Simulation summary

Task: estimate the PBEsol result for the band of the bend of OH bonded to two Hf (the higher in wavenumber of 2 such; one mode per cell) at the reacting site after the step O-H* + SiMe3Cl → O-SiMe3* + HCl on hydroxylated m-HfO₂(1̄11) with 2.3 terminal and 2.3 bridging OH groups per nm² (cell area 1.3 nm²) (remark: not checked against measurements; the product may have lower forms; rough, from few k-points).
Answer: I_IR per cell (in-plane, x + y) 120 km/mol

Task: estimate the HSE06-D3(BJ)//r2SCAN+rVV10 result for the reaction O-H* + Hf(NMe2)4 → O-Hf(NMe2)3* + HNMe2 (Hf(NMe2)4 = tetrakis(dimethylamido)hafnium) at a full inhibitor layer of acetic acid (bound by AcOH + OH* → C2H3O2* + H2O; 4.1 per nm²), less one molecule per cell, on amorphous MoO₃ with 4.1 × 10¹⁴ OH/cm² (model of Mo native oxide) (1.46 nm² supercell) (remark: not checked against measurements; a structure isn't fully relaxed; from a constrained structure, not a true saddle; its electronic state is in doubt; one patch of a glass that a learned potential made; the reference layer relaxed to a lower form; the true top may be higher).
Answer: transition-state energy relative to the separated reactants -1.70 eV and reaction barrier from the adsorbed state 0.16 eV

Task: estimate the DD-PBE0 on r2SCAN geometries result for an extra molybdenum atom in porous organosilicate glass (SiCOH) with a 2:3 methyl-to-Si ratio (charge state 0, averaged over cells) (remark: not checked against measurements; the glass is a bond-switching model; a saddle is unconfirmed).
Answer: migration barrier over 10 Å from the lowest-energy site 2.54 eV

Q: What does ωB97M-V//ωB97X-D3(BJ) give for the gas-phase dissociative electron attachment e⁻ + Zr(NH2)(NMe2)2 → Zr(NMe2)2⁻ + NH2 (remark: not checked against measurements)?
A: The thermochemical threshold at 0 K is 4.08 eV.

Task: estimate the ωB97M-V//ωB97X-D3(BJ) result for the gas-phase dissociative ionization e⁻ + GeCl3(NHMe) → GeCl3⁺ + NHMe + 2 e⁻ (remark: not checked against measurements).
Answer: thermochemical threshold at 0 K 11.77 eV

Q: What does r2SCAN+rVV10 give for O-covered W(110) at a coverage of 10.6 O atoms/nm², starting from the clean surface (0.85 nm² surface cell)?
A: The no. of broken back bonds (whole cell) is 0.0.

Task: estimate the LAK on r2SCAN geometries result for an O atom (bonded to 3 In and 1 Ga; 2.62 Å from the defect) at an O vacancy (charge 0; the missing O was bonded to 2 In and 1 Zn; nearest metals Zn at 1.7 Å, In at 1.8 Å, In at 2.2 Å, Zn at 2.7 Å and Zn at 3.1 Å) in amorphous InGaZnO4 (remark: such values missed their lab check; a learned potential made the glass).
Answer: C_Q (e²qQ/h) of ¹⁷O -1.40 MHz

Q: What does dielectric-dependent range-separated hybrid r2SCAN give for Ge_N in free-standing monolayer h-BN (remark: such values missed their lab check)?
A: The (+/0) defect level above the top of the valence band is 1.82 eV, the vacuum-aligned ε(+1/0) is -6.03 eV, the (0/-) defect level above the top of the valence band is 4.49 eV and the vacuum-aligned ε(0/-1) is -3.35 eV.

Q: What does RPBE//r2SCAN+rVV10 give for the reaction Ru(EtCp)(dmpd) → Ru(dmpd)* + EtCp* (Ru(EtCp)(dmpd) = (2,4-dimethylpentadienyl)(ethylcyclopentadienyl)ruthenium) on bare Cu(111) surface (0.88 nm² supercell) (remark: r2SCAN+rVV10 missed its lab check on barriers; crowded by its periodic images; the saddle covers only part of the step)?
A: The reaction barrier from the adsorbed state is 2.41 eV and the transition-state energy relative to the separated reactants is 2.93 eV.

Task: estimate the HSE06 result for Ga and Lu co-doped wurtzite AlN (8.33% and 8.33% of cation sites, respectively) (cell and ions relaxed to zero stress, one Al₄₀Ga₄Lu₄N₄₈ SQS cell, single ferroelectric domain) (remark: not checked against measurements).
Answer: stiffness matrix element C11 361 GPa, stiffness matrix element C12 140 GPa, stiffness matrix element C13 115 GPa, stiffness matrix element C33 335 GPa and stiffness matrix element C44 107 GPa

Q: What does transition-state theory on optB88-vdW//r2SCAN+rVV10 give for the reaction O-H* + MoCl5 → O-MoCl4* + HCl at a full inhibitor layer of 1-octanethiol (bound by OctSH + OH* → C8H17S* + H2O; 4.5 per nm²) on amorphous Al2O3 with 7.2 OH per nm² (1.11 nm² cell, gas at 10 Pa) (remark: not checked against measurements; a higher saddle may lie on the way; from a constrained structure, not a true saddle; one patch of a glass that a learned potential made; the separated products may be too high; the slab has a lower form; with estimated vibrations)?
A: The base-10 logarithm of the per-site net rate in s⁻¹ at 250 °C, assuming no competing reactions is -22.0, the base-10 logarithm of the per-site net rate in s⁻¹ at 400 °C, assuming no competing reactions is -17.6 and the base-10 logarithm of the per-site net rate in s⁻¹ at 550 °C, assuming no competing reactions is -14.8.

Q: What does PBEsol on r2SCAN geometries give for interstitial K in amorphous Ta₂O₅ (charge state +1, averaged over cells) (remark: not checked against measurements; a learned potential made the glass; a lower path may be missing)?
A: The migration barrier over 10 Å from the lowest-energy site is 2.43 eV.

Task: estimate the r²SCAN result for Cr_Pt at the (111) intrinsic stacking fault in platinum in Fm3̄m.
Answer: local magnetic moment on Cr in the site adjacent to the fault plane 3.03 μB and local magnetic moment on Cr in the bulk-like region away from the fault 2.95 μB

Q: What does rev-vdW-DF2//r2SCAN+rVV10 give for the reaction PH2C(CH3)3(g) → PHC(CH3)3* + H* (dissociative adsorption) at two bonded surface atoms (bare Ge and bare Ge) on otherwise H-covered Ge(110) (1.36 nm² cell) (remark: not checked against measurements)?
A: The adsorption energy before reaction, E(adsorbed) − E(separated) is -1.12 eV and the ΔE_rxn from the separated reactants to the product is -1.04 eV.

Task: estimate the RPBE//rev-vdW-DF2 result for the elementary step CHCHCH* → C₂H₂* + CH* on θ-CuAl₂(001) with Al termination (remark: a much lower path may exist).
Answer: forward activation barrier from the adsorbed reactant 1.75 eV

Q: What does rev-vdW-DF2 give for Ir(211) with adsorbed SiH₂F (remark: a pose with a barely broken bond is lower; some starts fell apart, so it may be short-lived)?
A: The smallest bond length between Si of the adsorbate and Ir of the surface is 2.34 angstrom, the F–Si bond length in the adsorbate is 1.69 angstrom and the max. Si-H bond length (adsorbate) is 1.50 angstrom.